Simulation summary

Hf4Bi5Sb3 in Fmm2, orthorhombic by BLYP (remark: doubtful: it includes the strain energy of another functional's geometry) → ΔH_f 0.00 eV per atom
ZrSnO4 in I-4m2, tetragonal, (1 0 0)-oriented surface, t_film = 4.0 Å by GGA-PBEsol → CBM depth below vacuum 4.89 eV
Ir3Ni5Si8 in Cm, monoclinic, neutral Ni vacancy (VNi) (next to 2 Ir, 2 Ni and 6 Si), 32 atoms per supercell by r²SCAN → mean radial shift ⟨Δr⟩ of the defect's first neighbours (negative if inward) -0.033 Å, max. displacement of host atoms 0.200 Å
V5Cr4 in I4/mmm, tetragonal, (1 1 0)-oriented surface, t_film = 6.1 Å by mBEEF → average DOS within approximately ±0.2 eV of the Fermi level 1.157 states/eV per atom
Hf4ZrS4Se6, substitutional Sb on the Se site (SbSe) (site 4 of 6) in a sheet, 16.7% Sb substitution by TASK (remark: doubtful) → total spin moment m_s of the cell 0.167 Bohr magnetons, maximum local spin moment 0.051 Bohr magnetons
GaAl4AsSb4 in Imm2, orthorhombic, (0 1 0)-oriented surface, t_film = 10.7 Å by r²SCAN+rVV10 → CBM depth below vacuum 4.17 eV
Pb2SnS2Te in P-3m1, trigonal, (11-20)-oriented surface, t_film = 4.3 Å by HSE06 → CBM depth below vacuum 3.13 eV
Au3Ag2In4 in P3m1, trigonal, neutral Ag-on-Au antisite defect (AgAu) (next to 1 Ag and 7 In), 36-atom supercell, elemental reference states by LDA (remark: doubtful: it includes the strain energy of another functional's geometry) → defect formation enthalpy ΔH_f 0.65 eV
Al6P5As in C222, orthorhombic, substitutional Ge on the Al site (GeAl) (next to 4 P), 4.17% Ge substitution by r²SCAN (remark: doubtful) → total spin moment m_s of the cell 0.250 Bohr magnetons, maximum local spin moment 0.033 Bohr magnetons
CoNi2Sn4 in R-3m, rhombohedral, substitutional Fe on the Ni site (FeNi), 1 out of 8 by HSE12s → average DOS within approximately ±0.4 eV of the Fermi level 0.327 states/eV per atom, spin polarization near E_F 2.20 %, maximum local spin moment 3.352 Bohr magnetons
SnS2 in R-3m, rhombohedral, substitutional Y on the Sn site (YSn) (site 1 of 2), 1 out of 12 by r²SCAN+rVV10 (remark: doubtful: the moment doesn't fit the electron count, so bands are partly filled on this k-mesh) → computed widest DOS gap near the Fermi level E_F 1.381 eV, computed gap between the highest occupied and lowest unoccupied levels 0.000 eV [expt.: undoped SnS2 (P-3m1): band gap = 2.28 eV (single crystal, 300 K, indirect, XPS and IPES)]
CaRhGeSi2 in I4mm, (100) surface, 6.2 Å film by GGA-PBEsol → work function Φ 4.03 eV